Computed values

B-type CoSi₂ contact to 2.4 × 10²⁰ cm⁻³ doped Si with 1/3 monolayer of Al in atomic plane 1 | PBEsol interface lineup with HSE06 bulk band edges including spin-orbit coupling | electron barrier height: 0.764 eV